First-principles data

| Crystal | Symmetry | Case | Theory | Remark | Result |
|---|---|---|---|---|---|
| AuVCl6 (gold vanadium chloride) | P-1 | - | r²SCAN+U+rVV10 | - | E_form -0.9 eV per atom |
| orthorhombic perovskite NaSbO3 | - | - | DFT (r2SCAN) | - | magnetic moment 0.0 μB/atom |
| Ba8Ta9O27 (barium tantalum oxide) | P4/mmm | (100) face | DFT (r2SCAN) | - | vacuum work function 2.0 eV |
| NaHg4SbTe3 | P-43m | - | r²SCAN+rVV10 | - | magnetic moment 0.0 μB/atom |
| Lu2Zn2O5 (lutetium zinc oxide) | P4_2/m | - | DFT (r2SCAN) | - | E_form -2.7 eV per atom |
| MnTeO3 | Pnma | - | r²SCAN+U | - | largest atom-resolved magnetic moment 4.26 μB; volume magnetization μ0M 0.00 T; FM stabilisation energy against the most favourable competing order -18 meV per magnetic atom |
| Sr2AlS3 (strontium aluminum sulfide) | P2_1 | - | DFT (r2SCAN) | - | density 3.13 g cm⁻³; energy relative to the most stable decomposition products 91 meV per atom; cohesion energy 4.61 eV per atom |
| Ba4Sb2Se | I-42d | - | r²SCAN+rVV10 | - | V/N 39 Å^3/atom |
| Li7CrN4 (lithium chromium nitride) | P-43m | double counting: fixed, bands: r2scan, kelvin: 600 | r²SCAN+DMFT at 600 K with a fixed double counting, paramagnetic | - | DMFT bandgap Eg in the PM phase 0.0 eV; maximum persistent local magnetic moment along one axis in the paramagnetic state (DMFT) 0.85 μB; maximum instantaneous local moment along a single axis (DMFT) 1.88 μB |
| BiNi2TiO6 (bismuth nickel titanium oxide) | P2_1 | - | r²SCAN+U+rVV10 | - | largest atom-resolved magnetic moment 1.71 μB; volume magnetization μ0M 0.00 T; FM stabilisation energy against the most favourable competing order -26 meV per magnetic atom |
| Sc-Ni-Be compound ScNi4Be8 | I4/mmm | compare: mixture | LDA against the same mixture | - | E(compound) − E(competing-phase mixture) in DFT-LDA 40 meV per atom |
| ScSnSbS5 | Pnma | - | r²SCAN+rVV10 | - | E_form -0.9 eV per atom |
| Ti-Mo-Sn compound TiMo3Sn2 | P3m1 | - | DFT (r2SCAN) | - | E_form 0.0 eV per atom |
| Pb3ZrO5 (lead zirconium oxide) | P-1 | - | r²SCAN+rVV10 | - | V/N 17 Å^3/atom |
| V-Co-Zn compound VCo3Zn2 | P-3m1 | - | DFT (r2SCAN) | - | largest atom-resolved magnetic moment 1.35 μB; volume magnetization μ0M 0.00 T; magnitude of the spin polarisation of the Fermi-level density of states 0.00 % |
| Nb-Fe compound Nb2Fe | Cmmm | - | DFT (r2SCAN) | - | E_form 0.0 eV per atom |
| SrLa3Mn3AlSi4B12 | P1 | - | DFT (r2SCAN) | - | bulk modulus B0 119 GPa |
| K3OsNb2O9 (potassium osmium niobium oxide) | P6_3/mmc | - | DFT (r2SCAN) | - | rigidity modulus 94 GPa; Young's modulus 230 GPa |
| PaSc2C2 (protactinium scandium carbide) | P-3m1 | - | DFT (r2SCAN) | - | bulk modulus B0 88 GPa |
| FrRb2NaRu2O8 | P-3m1 | - | DFT (r2SCAN) | - | V/N 19 Å^3/atom |
| Cu5TeS4 | R-3m | - | r²SCAN+rVV10 | - | E_form -0.2 eV per atom |
| W5Ge3 (tungsten germanide) | I4/mcm | - | the learned potential PET-MAD, at its own relaxed structure and not DFT's | - | mean atomic volume of the MLFF-optimized structure 15.07 Å^3/atom; E_f (MLIP energies, MLIP-relaxed geometries) 0.215 eV per atom; ML-potential decomposition energy (negative if stable, all structures relaxed with the same potential) 215 meV per atom |
| Cr2CoGa | Pmma | - | DFT (r2SCAN) | - | density 7.74 g cm⁻³; energy relative to the most stable decomposition products 49 meV per atom; cohesion energy 3.68 eV per atom; electronic density of states at the Fermi level N(EF) 0.46 per eV per atom |
| Ni8Be3AlSi4 (nickel beryllium aluminum silicide) | R3 | - | DFT (r2SCAN) | - | E_form -0.5 eV per atom |
| NdMo2O7 (neodymium molybdenum oxide) | P4_2/mnm | (001) face | DFT (r2SCAN) | - | surface formation energy 0.1 J m-2 |
| Y2TaPdS6 | P21/m | - | r²SCAN+rVV10 | - | magnetic moment 0.0 μB/atom |
| Hf2TiO5 | P1 | - | r²SCAN+U | - | calculated minimum direct band gap 0.91 eV |
| Ag6SnF12 (silver tin fluoride) | R-3 | (0001) face | DFT (r2SCAN) | - | vacuum work function 6.4 eV |
| VTc2O6 | P42/mnm | - | r²SCAN+U | - | calculated minimum direct band gap 0.54 eV |
| Ta4Si (tantalum silicide) | P4_2/m | - | DFT (r2SCAN) | - | V/N 17 Å^3/atom |
| Y-Sc-Ni compound Y2Sc3Ni3 | P4/mmm | - | DFT (r2SCAN) | the magnetic order is undecided | magnetic moment 0.0 μB/atom |
| Mn2Sc2S5 (manganese scandium sulfide) | I-4 | - | r²SCAN+rVV10 | - | V/N 21 Å^3/atom |